Task: estimate the r²SCAN+rVV10 result for the reaction O-InMe2* + tBuOH → O-InMe(OtBu)* + CH4 (co-reactant's ligand exchange; following O-H* + InMe3 → O-InMe2* + CH4; the grafted In is bonded to one O and one OH of the surface) on (101) face of α-cristobalite (SiO$_{2}$) bearing 4.9 single silanols (≡Si–OH) per square nanometre (1.63 nm² surface cell).
Answer: final length of the In-O bond formed in the reaction 2.03 angstrom and final length of the H-O bond formed in the reaction 1.01 angstrom

Q: What does HSE06 ΔSCF on r²SCAN+rVV10 geometries give for a C atom (bonded to H, 2 C and Ru; one of 5 alike) of intact adsorbed (2,4-dimethylpentadienyl)(ethylcyclopentadienyl)ruthenium on hydroxylated monoclinic HfO$_{2}$ ($\bar{1}$11) facet with 2.3 terminal OH and 2.3 μ-OH groups per nm² (areal coverage of 0.76 per square nanometer) (remark: not checked against measurements)?
A: The core-level C 1s binding-energy shift (relative to C bonded to H, 2 C and Ru in gaseous Ru(EtCp)(dmpd), a mean over 5 such atoms) is 0.01 eV.

Task: estimate the r2SCAN result for F on O's site next to a vacancy of Al in rhombohedral LaAlO3 (space group R-3c) (charge -2, atom: Al with 5 O at 1.83 to 1.90 Å and 1 F at 1.87 Å, 1.9 Å from the defect).
Answer: Al Bader charge q (ground state) 2.51 e and Δq$_{Bader}$(Al) relative to the pristine bulk -0.01 e

Q: What does PBEsol give for boundary diffusion of Th in fcc Ir along the Σ11 (113)[1$\bar{1}$0] symmetric tilt boundary (remark: the same calculation in r2SCAN missed its lab check)?
A: The energy of substitutional Th relative to the lowest-energy Th configuration there is 1.43 eV and the relative energy of the substitutional Th–vacancy pair on Ir sites, referenced to the most stable Th state there is 0.00 eV.

Task: estimate the r2SCAN result for an In atom (neighbours O at 2.08, 2.16, 2.17, 2.22, 2.27 and 2.30 Å; nearest metal Zn at 3.01 Å; 4.14 Å from the defect) at an O vacancy with one H 2.1 Å away (charge 0; as H on metal; the missing O was bonded to 2 In and 1 Zn; the metals nearest to the vacant site are In at 2.1 Å, In at 2.1 Å, Zn at 2.4 Å, Zn at 3.6 Å and Zn at 3.6 Å) in low-density a-InGaZnO$_{4}$ model with ρ = 5.53 g·cm⁻³ (remark: a learned potential made the glass; the structure isn't a minimum in HSE06; it may ionize in a larger cell; this form is never the stable one in HSE06).
Answer: N$_{s}$↑ − N$_{s}$↓ in the atom's PAW sphere 0.005 electrons, p contribution to the atom's net spin in its projector augmented-wave (PAW) sphere 0.003 electrons and d-orbital spin population in the atom's PAW sphere 0.001 electrons

Task: estimate the HSE06-D3(BJ) on r²SCAN+rVV10 geometries result for one HF molecule on suspended single-layer 1H-MoS$_{2}$ containing an S divacancy made of one vacancy per face, as close together as possible (dissociated and chemically bound to the sheet) (remark: one such state, which may not be the lowest).
Answer: total magnetic moment μ$_{tot}$ (spin contribution) 2 μ_B, largest antiparallel local magnetic moment (magnitude, within the PAW sphere) 0.11 μ_B, largest site-projected magnetic moment, absolute value within its PAW sphere 0.66 μ_B and computed HOMO–LUMO gap at the Γ point in a periodic sheet of 79 atoms 1.53 eV

Task: estimate the optB86b-vdW on r²SCAN geometries result for dissolved Y in HfC (space group Fm-3m) (rich limits set by the pure elements or spontaneous vacancies, ignoring other compounds) (remark: the same calculation in r2SCAN missed its lab check; this route is in doubt).
Answer: Hf-rich equilibrium activation enthalpy of diffusion via V_Hf, with its most stable site as the zero of energy 12.67 eV and equilibrium E$_{a}$ for Hf-vacancy-assisted diffusion from the ground-state site, C-rich 11.26 eV

Task: estimate the r²SCAN on r²SCAN+rVV10 geometries result for an unsupported (010) nanosheet comprising 4 cationic layers of orthorhombic Pca21-ZrO$_{2}$ (bulk polarization along c, pristine surfaces) (remark: not checked against measurements; it may have no barrier to the lower form; only metastable).
Answer: surface energy γ (mean of both faces) 1.84 J m⁻², relative energy ΔE referenced to monoclinic P21/c bulk 821.7 meV per cation and vacuum-level difference ΔE$_{vac}$ between the two sides (absolute value) 0.00 eV

Q: What does optB86b-vdW on r²SCAN geometries give for In$_{\mathrm{Rh}}$ in RhAl (space group Pm$\bar{3}$m, #221) (remark: not checked against measurements; may not be converged with the cell's size)?
A: The solution energy of In relative to bulk In and bulk Rh is 4.38 eV.

Q: What does r²SCAN+rVV10 give for the ligand transfer F* + SiCl(CH3)3 → Cl* + SiF(CH3)3, which hands Cl to a top Al atom (originally bonded to 2 O and 2 F) on α-Al$_{2}$O$_{3}$(0001) slab with a fluorinated surface holding 10.2 F per nm² (surface unit cell of 1.37 nm²) (remark: this method missed its lab check on barriers; a more strongly bound state lies off this path; the starting site has a lower form)?
A: The overall activation energy with desorption included, taken as the largest climb from any state to a later one is 0.90 eV.

Q: What does r²SCAN + T-matrix and Boltzmann transport give for F$_{\mathrm{i}}$ in zinc blende AlP (q = -1, defect density 1×10²⁰ cm⁻³, without phonon-carrier scattering) (remark: this method missed its lab check on dopants that give free carriers; the defect's scattering is probably a little low; rough, as an atom is too loosely held to be harmonic)?
A: The phonon heat conductivity at a temperature of 200 K is 63.1 W/m·K, the phonon heat conductivity at a temperature of 400 K is 37.1 W/m·K and the phonon heat conductivity at a temperature of 600 K is 26.9 W/m·K.

Task: estimate the rev-vdW-DF2 result for H loss from SiH$_{3}$N(CH$_{3}$)$_{2}$* to form SiH$_{2}$N(CH$_{3}$)$_{2}$* and H* on the Si-terminated (112) facet of tetragonal-phase MoSi$_{2}$ already carrying 16.9 Si adatoms per nm² (1.24 nm² surface supercell) (remark: the layer has a lower arrangement that the search missed; the surface itself rearranges; the layer rearranges into a lower form than its reference).
Answer: Si-H bond length in the transition state (breaking bond) 1.65 angstrom, magnitude of the imaginary vibrational wavenumber at the saddle point, slab kept rigid 193 1/cm, net Bader charge on the adsorbate in the activated complex -0.43 e and zero-point vibrational energy correction to the forward reaction barrier -0.09 eV

Q: What does r²SCAN+rVV10 give for CF$_{4}$ on the bare aluminum (111) surface (molecular adsorption, coverage 0.91 nm⁻²) (remark: some Bader basins are ill defined)?
A: The q$_{ads}$ (Bader, net) is -0.04 e.

Q: What does HSE06 give for the (B$_{\mathrm{Si}}$ + Au$_{\mathrm{Si}}$) complex in diamond cubic Si (space group Fd$\bar{3}$m, #227) (minimum-energy configuration at every charge state) (remark: the spin is unsure; a charge isn't stable at this strain)?
A: The ε(+1/0) − E$_{VBM}$ at -2% (001) biaxial strain, lowest-energy orientation is -0.095 eV and the ε(+1/0) − E$_{VBM}$ at +2% (001) biaxial strain, lowest-energy orientation is -0.006 eV.

Task: estimate the TASK on r²SCAN geometries result for InP (F-43m) with Hf on 3.12% of the In sites (6.1×10²⁰ cm⁻³) (periodic array of neutral dopants, at the undoped r2SCAN+rVV10 lattice, no spin-orbit coupling) (remark: not checked against measurements).
Answer: computed average energy above E$_{v}$ of the dopant-induced gap band in the majority-spin channel 1.89 eV, computed energy of the in-gap impurity band bottom in the majority-spin channel with respect to the valence band edge 1.85 eV, computed majority-spin in-gap impurity band maximum above the valence band edge 1.93 eV, electron occupancy of the in-gap impurity band in the majority-spin channel 69 %, Hf contribution to the majority-spin impurity band in the band gap 58 % and projection of the spin-up (majority) in-gap impurity band onto the atoms adjacent to Hf 6 %

Task: estimate the r²SCAN on HSE06 geometries result for the (W$_{\mathrm{Hf}}$ + Sr$_{\mathrm{Hf}}$) complex in HfZrO$_{4}$ (space group Pc, #7) (polar orthorhombic phase, Hf and Zr in alternate (001) planes, charge +1, spin 1/2, about C1 symmetry, nucleus: Hf with 7 O at 2.03 to 2.27 Å, 2.08 Å from the atom with the most spin) (remark: this charge is never the stable one; the isotropic part lacks core polarization).
Answer: Hf-177 isotropic HFCC -22.9 MHz and ¹⁷⁷Hf anisotropic hyperfine parameter b (A∥ = a + 2b) -0.79 MHz

Q: What does rev-vdW-DF2 give for CH$_{3}$O(ads) on Ru(10$\bar{1}$5) with an initial EtCp coverage of 1.8 per nm² (1.69 nm² surface supercell)?
A: The total net Bader charge summed over the adsorbate atoms is -0.51 e, the adsorbate-induced work function change is -0.14 eV and the wavenumber of the stiffest harmonic adsorbate mode is 2970 1/cm.

Task: estimate the PBE0-D3(BJ)/SMD//B3LYP-D4 result for Si-Si bond cleavage in SiH(SiH$_{3}$)$_{2}$-SiH$_{3}$ (a cluster model of silicon) by HF$_{2}$⁻ in aqueous solution (1 M etchant, 6 more waters treated explicitly, associative channel) (remark: this method missed its lab check; rough, as its top isn't a saddle).
Answer: Gibbs free energy barrier at 25 °C (largest rise from the reactants or any preceding minimum) 139.5 kJ mol⁻¹ and log10 of the Eyring rate constant per bond (s⁻¹) at 25 °C and 1 M etchant -11.6

Task: estimate the rev-vdW-DF2 result for SiH$_{3}$Cl adsorbed on a MnP-type RhSi(011) slab (axes b < a < c), Si-terminated and precovered with 8.8 Cl per nm² (1.58 nm² surface supercell).
Answer: Si–H bond distance in the adsorbate 1.49 angstrom and Si–Cl bond distance in the adsorbate 2.08 angstrom

Q: What does HSE06 give for the (Sc$_{\mathrm{Al}}$ + Li$_{\mathrm{Al}}$) complex in wurtzite AlN (charge -1, spin 1/2, about Cs symmetry, nucleus: N with 3 Al at 1.84 to 1.89 Å, 1 Li at 1.98 Å and 1 Sc at 2.78 Å, 3.35 Å from the atom with the most spin)?
A: The ¹⁴N HFC principal value A$_{ii}$ (lowest in magnitude) is 1.00 MHz, the intermediate-magnitude principal value of the ¹⁴N hyperfine tensor is 1.02 MHz, the ¹⁴N hyperfine A-tensor eigenvalue with the largest absolute value is 5.16 MHz and the core contribution to A$_{iso}$(¹⁴N) is -1.25 MHz.

Task: estimate the TASK on r²SCAN+rVV10 geometries result for a shorted capacitor of polar (Pca21) Hf0.5Zr0.5O2 (001) between TaC(001) electrodes (8 cation planes thick, ordered alloy, rock-salt TaC strained to fit the film, abrupt single-domain model, polarization counted from cubic fluorite) (remark: the same calculation in r2SCAN+rVV10 missed its lab check; the electrode is strained by up to 5.3%; includes any change in the interface's bonding).
Answer: change in electron barrier height on polarisation reversal (pointing away from the electrode minus towards it) 1.62 eV

Task: estimate the RPBE on rescaled r²SCAN geometries result for O trapped at a vacancy of Nb in NbN (space group P-6m2) (O next to 2 Nb and 4 N, including the vacancy's formation, O taken from H2O with release of H2, removed Nb referred to the pure element) (remark: not checked against measurements).
Answer: solution energy E$_{sol}$ excluding zero-point energy 5.18 eV and E$_{sol}$ incl. r2SCAN ZPE 4.99 eV

Task: estimate the r²SCAN on PBEsol geometries result for amorphous Ni60Al15N25 (melt-quenched, begun with parallel moments) (remark: some light atoms bonded to each other; this functional tends to overestimate metals' moments; a learned potential made the glass).
Answer: g(E$_{F}$) 0.52 states/(eV atom)

Task: estimate the r2SCAN result for a Zn atom (bonded to 4 O; 3.68 Å from the defect) at interstitial H (charge -1; as H on metal; nearest metals Zn at 1.6 Å, Zn at 1.8 Å, Zn at 2.7 Å, Zn at 3.0 Å and Ga at 3.1 Å) in amorphous oxide with a metal composition of In:Ga:Zn = 1:1:4 (remark: not checked against measurements; a learned potential made the glass; usually not the lowest form at this charge; without the cell's charged background, about 0.2 eV higher per unit of positive charge; with the core hole its sign may differ).
Answer: initial-state Zn 1s core-level shift (CLS) from the mean Zn binding energy in the defect-free film -0.36 eV and initial-state zinc 1s core-electron binding energy minus that of the same atom without the defect 0.05 eV

Q: What does RPBE ΔSCF on r²SCAN+rVV10 geometries give for a Si atom (bonded to C and 3 Cl) of intact adsorbed SiMeCl3 on bare (111)-oriented rhodium surface (areal coverage of 1.01 per square nanometer) (remark: not checked against measurements; at best metastable, as a reacted form is lower)?
A: The core-level Si 2p3/2 binding-energy shift (relative to Si bonded to C and 3 Cl in gaseous SiMeCl3, after adding the adsorbate-free surface's work function) is -1.31 eV.

Q: What does HISS give for H interstitial in amorphous Ga-Zn-O (Ga:Zn = 1:2) (structure 3, 156 atoms per cell, E$_{F}$ = E$_{C}$, μ = ½E(H$_{2}$)) (remark: a learned potential made the glass; the activation energy is too high, to judge by measurements)?
A: The E$_{f}$ + E$_{m}$ (lowest formation energy, long-range migration barrier), q = +1 is 0.86 eV.

Task: estimate the r²SCAN+rVV10 result for an isolated B adatom on Ta(100).
Answer: shortest distance to an Ta atom at the most stable adsorption site 2.29 angstrom, vertical adatom height in the most favourable adsorption site, referenced to the clean surface's outermost atom 0.77 angstrom, Bader charge at the most stable site -1.54 e and adatom local spin magnetic moment, magnitude, by Hirshfeld analysis at the energetically most favourable site 0.00 μ_B

Q: What does HSE06 ΔSCF on r²SCAN+rVV10 geometries give for an In atom (in CH3In; bonded to C, and to 2 Ge of the surface) of the adsorbed product of the step InMe2* → InMe* + Me* (earlier: InMe3 dissociates at its bond to Me) on bare Ge(100), with buckled dimers (p(2×2)) (coverage 0.78 per nm²) (remark: its lab check passed, but had no case like this; its calibration, in a metal, may not carry over; the product may have lower forms)?
A: The E$_{B}$(In 3d5/2) (adsorbate-free surface E$_{vac}$ = 0, calibrated to one experimental line) is 449.05 eV.

Task: estimate the r²SCAN+rVV10//rev-vdW-DF2 result for gaseous Hf2(C6H15NSi)2(NMe2)4 in the saturated vapor over solid Hf2(C6H15NSi)2(NMe2)4 (C6H15NSi has SMILES CC(C)(C)[Si](C)(C)[N-2]) (molecular crystal, space group P21/c, 2 formula units per primitive cell) (remark: the same calculation in rev-vdW-DF2 missed its lab check on differences between like compounds; melting and decomposition are ignored).
Answer: mol. frac. at temp. where VP is 1 Torr 1

Q: What does r2SCAN give for a Ga vacancy near the interface of pseudomorphic Al0.25Ga0.75N on GaN(0001) (1.0 Å into the GaN from interface 1, the Ga face, (0001), of GaN against Al0.25Ga0.75N, at a site bonded to 4 N) (remark: one site in one model; one charge is only metastable; the defect moves or rebonds away from this site; a broken-symmetry spin state; the same calculation in HSE06 missed its lab check)?
A: The E$_{t}$ − E$_{v}$ (+2/+1), GaN is -0.14 eV.

Q: What does PBEsol give for a Mg cluster with 2 atoms on θ-TaN(0001), the next N sites being fully occupied by NH (lowest total energy among the structures sampled, no cluster-surface reaction) (remark: the same calculation in r2SCAN+rVV10 missed its lab check; an idealized termination)?
A: The energy per atom to break the cluster up completely into isolated adatoms on the surface is -0.04 eV, the dissociation energy for loss of one atom as an isolated adatom is -0.09 eV, the formation energy per atom relative to the bulk metal is 0.07 eV and the cluster binding energy per atom with respect to atoms in vacuum (> 0 if bound) is 1.65 eV.

Task: estimate the DD-r²SCAN result for B on Ga's site next to Fe on Ga's site in wurtzite GaN (space group P63mc) (net spin 5 μB at charge 0 and 4 μB at charge -1).
Answer: trap level E$_{t}$ − E$_{v}$ (0/−1) 2.91 eV and trap depth E$_{c}$ − E$_{t}$ (0/−1) 0.78 eV